First-principles data

| Formula | Symmetry | Case | Method | Result |
|---|---|---|---|---|
| K2Hf3Se6(130) surface | C2/m, monoclinic | - | r2SCAN | work function 3.19 eV |
| Ba4Ag3In(001) surface | Pmm2, orthorhombic | - | RPBE | adsorption energy of N by RPBE 0.17 eV |
| WMo | Fd-3m | - | r2SCAN | resistivity at 300 K 6.2 μΩ cm |
| Bi6WO12 | R-3, rhombohedral | - | r2SCAN+rVV10 | elongation of the equilibrium shape 1.42; flatness of the equilibrium shape 1; share of the equilibrium shape on its main form of face 33 %; mean surface energy of the equilibrium shape 0.528 J/m²; formation energy of a 5 nm particle -1.528 eV per atom; sphericity of the equilibrium shape 0.92 |
| wurtzite-stannite Cu2CdSiS4 | - | ion: Cu, by: vacancy, directions: 1 | HSE06 (on a learned potential's structures, which DFT didn't relax again where its forces were small, with any size correction from that potential's own relaxations, and in HSE06's lattice) | migration barrier for Cu by vacancies along the easiest path, by HSE06 0.74 eV |
| Fe11Ru5(101) surface | P4/mmm, tetragonal | - | r2SCAN | surface energy 2.57 J/m² |
| ordered CdTe0.25Se0.75 | P-43m, cubic | - | r2SCAN+rVV10 | density 5.66 g/cm³; energy above competing phases 11 meV/atom; cohesive energy 2.65 eV/atom |
| Sc4IrIn3 | P4/mmm | - | r2SCAN+rVV10 | elongation of the equilibrium shape 1.08; flatness of the equilibrium shape 1; mean surface energy of the equilibrium shape 1.38 J/m²; formation energy of a 5 nm particle -0.469 eV per atom; sphericity of the equilibrium shape 0.93 |
| Ba2BiIrO6 | R-3 | - | r2SCAN | volume 15.3 Å³ per atom |
| BaCdPF | P4/nmm, tetragonal | - | r2SCAN+rVV10 | volume 22.1 Å³ per atom |
| AuZn4(123) surface | I4/m, tetragonal | - | r2SCAN | surface energy 0.83 J/m² |
| Ag3GeO4(210) surface | P-43n, cubic | - | r2SCAN | surface energy 0.70 J/m² |
| LiGeSbSe3 | P21/c, monoclinic | - | r2SCAN+rVV10 | hole mass in the lightest direction 0.27 mₑ; hole mass in the heaviest direction 1.14 mₑ; distance from the holes' edge to the other spin's 0.00 eV; holes' distance to the next band at their edge 0.21 eV |
| Pr2Ni3Ga | Imm2, orthorhombic | - | r2SCAN | formation energy -0.39 eV per atom |
| PdAuO2 | C2/m, monoclinic | - | r2SCAN | shear modulus 34 GPa; Young's modulus 94 GPa |
| ζ-Fe2N-type divanadium carbide | - | dilute solid solution of gallium | r2SCAN | heat of solution of Ga 2.16 eV; heat of solution of Ga at saturation 2.82 eV; change of volume by one atom of Ga 1.6 Å³ |